First-principles data

With r2SCAN, we obtain for ThIrP (I41md) a G of 49 GPa and a Young's modulus E of 134 GPa.
Calculations on LuPdGa2 (Cmcm) with r2SCAN yield a mean atomic volume of 17.6 Å3/atom.
With r2SCAN+D4, we obtain for SbB15Se16 (#8) (spin-unpolarized) an E_f of -0.10 eV/atom.
With HSE06, we obtain for La2Be2O5 (C2/c) a calculated bandgap energy of 5.67 eV.
With r2SCAN+rVV10, we obtain for Ba3Sr4O7 (#166) a bulk modulus B of 88 GPa.
Calculations on Ag2HgGeS4 (#7) with an optimally tuned hybrid (PBE-based) yield a tuned SR EXX fraction of 25.2 % and a spread of the Wannier function used for tuning of 2.09 Å².
With LDA, we obtain for TaGa3 (I4/mmm) a bulk modulus B of 152 GPa.
With r2SCAN, we obtain for the (110) surface of CaGeO3 perovskite (Pnma) a surface energy per unit area of 1.24 J m⁻².
With r2SCAN, we obtain for a (011)-oriented surface of ordered NiGe0.75Si0.25 (#11) (spin-unpolarized) a surface energy per unit area of 1.58 J m⁻².
Calculations on a (100)-oriented surface of samarium aluminate (#62) with r2SCAN yield a surface energy per unit area of 1.74 J m⁻².
With r2SCAN, we obtain for Fe2CrAl (Fm-3m) a current spin polarization P (majority minus minority) of 0.00 %, a smallest principal plasma frequency of 3.45 eV, a max. eigenvalue of the ωp tensor of 3.45 eV, a resistivity × mean free path (ρλ) of 14.4 10⁻¹⁶ Ω m², a minimum ρλ over the transport axes of 14.4 10⁻¹⁶ Ω m² and a ρλ figure of merit along the least favorable axis of 14.4 10⁻¹⁶ Ω m².
Calculations on Ni7Si3 (#12) with r2SCAN yield a current spin polarization P (majority minus minority) of 0.00 %, a smallest principal plasma frequency of 3.15 eV, a max. eigenvalue of the ωp tensor of 4.36 eV, a resistivity × mean free path (ρλ) of 12.6 10⁻¹⁶ Ω m², a minimum ρλ over the transport axes of 10.3 10⁻¹⁶ Ω m² and a ρλ figure of merit along the least favorable axis of 16.3 10⁻¹⁶ Ω m².
With HSE06, we obtain for spinel ZnIn2O4 (Fd-3m) a calculated direct band gap of 2.99 eV, a ρ of 6.71 g cm⁻³ and an energy relative to competing phases of 29 meV/atom.
With RPBE, we obtain for the (110) surface of half-Heusler MgCuBi (F-43m) a RPBE-calculated adsorption energy E_ads for OH of -0.94 eV, an Ead of Cl using RPBE of -1.52 eV and a RPBE-calculated ΔE_ads(Cl) − ΔE_ads(OH) of -0.583 eV.
With HSE06+D3, we obtain for Bi2OSe2 (#129) a calculated bandgap energy of 1.02 eV.
Calculations on Ta4N5 (#87) with r2SCAN yield an elongation of the Wulff shape of 1, a flatness of the equilibrium crystal habit of 1.02, a Wulff area fraction of the main facet family of 60 %, a ⟨γ⟩_Wulff of 1.60 J m⁻², a formation energy E_f of 5 nm NPs of -1.108 eV/atom and an equilibrium crystal shape (ECS) sphericity Ψ of 0.83.